Crystal & Space group & Case & Method & Remark & Result \\
\hline
ZnInGaO4 & R3m & Ir on Zn's site & r2SCAN & - & Bader charge of the Ir atom in charge state +3 1.92 e; Bader charge of the Ir atom in charge state +2 1.65 e; Bader charge of the Ir atom in charge state +1 1.34 e \\
3C-SiC & F-43m & Ir on Si's site & r2SCAN & - & Bader charge of the Ir atom in charge state +2 0.74 e; Bader charge of the Ir atom in charge state +1 0.65 e; Bader charge of the Ir atom in charge state 0 0.55 e \\
alpha-quartz silicon(IV) oxide & #154 & Ir$_{\mathrm{Si}}$ & r2SCAN & this charge state isn't settled & Bader charge of the Ir atom in charge state -3 0.37 e \\
Ir(111) with one atom added on the surface & - & added Ir atom (originally bonded to 3 Ir) carrying 1 HCOO, 1.59 nm² cell & r2SCAN+rVV10 & - & Ir Bader charge 0.24 e; Σq_Bader over the ligands -0.56 e; outward displacement Δz of the iridium atom -0.13 angstrom; minimum Ir-surface bond length 2.42 angstrom; residual coordination number of the Ir atom to the surface 3 \\
monoclinic hafnium dioxide & #14 & Ir$_{\mathrm{Hf}}$ & r2SCAN & - & Bader charge of the Ir atom in charge state +3 2.32 e; Bader charge of the Ir atom in charge state 0 1.81 e; Bader charge of the Ir atom in charge state -1 1.45 e; Bader charge of the Ir atom in charge state -3 0.58 e \\